DFT results

When a trigonal Ti₄Nb₃Pt₂(101̄0) slab in P3̄m1, no. 164 (7.7 Å slab) is calculated with PBEsol, the density of states N(E) averaged over approximately E_F ± 0.2 eV is 0.946 states/eV per atom.
We ran PBEsol on a tetragonal MgSc₂Pd₃(110) slab in P4/mmm, no. 123 (9.3 Å slab) and found that its density of states N(E) averaged over approximately E_F ± 0.2 eV is 0.527 states/eV per atom.